DFT results

When neutral Ga_In in In3AlGa2N6 (P31m) (36-atom cell, from the pure elements) is calculated with MACE-MPA-0 (machine-learned potential), the formation energy E_f is -1.33 eV.
When neutral V_O (site 4 of 4) in ZrO2 (C2/m) (36-atom cell, O-rich) is calculated with PBE (remark: doubtful: it includes the strain energy of another functional's geometry), the formation energy E_f is 6.16 eV.
When neutral Al_As in Al3As2Sb (I-4m2) (30-atom cell, from the pure elements) is calculated with PET-OMAD-S (machine-learned potential), the formation energy E_f is 3.29 eV.
We ran LDA on neutral Al_Zr (next to 12 Al, 1 Sr and 3 Zr) in ordered Sr0.5Ca0.5ZrAl4 (Cm) (36-atom cell, from the pure elements) (remark: doubtful: it includes the strain energy of another functional's geometry) and found that its formation energy E_f is 2.03 eV.
We ran PET-MAD-S 1.6 (machine-learned potential) on neutral V_Ta in TaNbN (P31m) (27-atom cell, from the pure elements) and found that its formation energy E_f is 2.66 eV.
When neutral Li_i in TiAsCl (P3m1) (under +1% of biaxial strain in the (0001) plane, 27-atom cell, from the pure elements) is calculated with vdW-DF (remark: doubtful: it includes the strain energy of another functional's geometry), the formation energy E_f is -0.89 eV.
When a neutral Al vacancy in MoAl2 (P4/mmm) (under +0.75% of biaxial strain in the (001) plane, 48-atom cell, Mo-rich) is calculated with r2SCAN, the formation energy E_f is 3.46 eV.
When a neutral Te vacancy (next to 4 Zn) in CdZn2Te3 (P3m1) (24-atom cell, from the pure elements) is calculated with vdW-DF-C09 (remark: doubtful: it includes the strain energy of another functional's geometry), the formation energy E_f is 3.72 eV.